{"compound": "Nb₅S₂", "space_group": "I4/mmm", "method": "MACE-MPA-0 (machine-learned potential)", "volume [Å³ per atom]": 18}